First-principles data

r2SCAN+U run on V4O3F5 (Cm) finished: heat of formation = -2.85 eV atom⁻¹
r2SCAN+U run on RbCrReO6 (C2) finished: heat of formation = -1.95 eV atom⁻¹
DFT-r2SCAN run on SrMgSn3 (I-4m2) finished: heat of formation = -0.34 eV atom⁻¹
DFT-r2SCAN run on Pd2PtZn9 (P-1) finished: heat of formation = -0.33 eV atom⁻¹
r2SCAN+rVV10 run on Fe2VTe3 (P2_1/m) finished: heat of formation = -0.28 eV atom⁻¹
DFT-r2SCAN run on L12 Pt3In finished: heat of formation = -0.43 eV atom⁻¹
DFT-r2SCAN run on Ta2WFe (Fm-3m) finished: heat of formation = -0.01 eV atom⁻¹
DFT-r2SCAN run on Sr6NiCu (P-31c) finished: heat of formation = 0.03 eV atom⁻¹
r2SCAN+rVV10 run on C8H11NO7 (P-1) finished: heat of formation = -0.68 eV atom⁻¹
DFT-r2SCAN run on LaYGa (Pnma) finished: heat of formation = -0.53 eV atom⁻¹
r2SCAN+rVV10 run on Tl2ZnBr4 (P2_1/m) finished: heat of formation = -1.00 eV atom⁻¹
DFT-r2SCAN run on Pd4Al3 (R-3) finished: heat of formation = -0.83 eV atom⁻¹
r2SCAN+rVV10 run on orthorhombic tellurium(VI) fluoride finished: heat of formation = -2.22 eV atom⁻¹
DFT-r2SCAN run on La2NiPt4Sn3 (P-4m2) finished: heat of formation = -0.83 eV atom⁻¹
DFT-r2SCAN run on Mn4Pd5Cu (Pmmm) finished: heat of formation = -0.48 eV atom⁻¹
r2SCAN+U run on trimanganese bis(orthophosphate) (P-1) finished: heat of formation = -2.41 eV atom⁻¹; vs measured: Mn3(PO4)2 (phase not stated): formation enthalpy -3116.7 kJ/mol (298 K, crystalline)
DFT-r2SCAN run on Zr5CrSb2 (I4/mcm) finished: heat of formation = -0.54 eV atom⁻¹
DFT-r2SCAN run on Ra2CaRuO6 (Fm-3m) finished: heat of formation = -2.38 eV atom⁻¹
DFT-r2SCAN run on FeNi2Ir3 (C2/m) finished: heat of formation = -0.05 eV atom⁻¹
DFT-r2SCAN run on CrFe2As6 (P2/m) finished: heat of formation = -0.16 eV atom⁻¹
DFT-r2SCAN run on YMg2Zn (F-43m) finished: heat of formation = -0.19 eV atom⁻¹
r2SCAN+U run on InCr(BF4)2 (C2/m) finished: heat of formation = -2.63 eV atom⁻¹
r2SCAN+rVV10 run on Ce4FeBi2 (I4/mmm) finished: heat of formation = -0.67 eV atom⁻¹
DFT-r2SCAN run on Fe6ZnInN2 (R-3m) finished: heat of formation = -0.01 eV atom⁻¹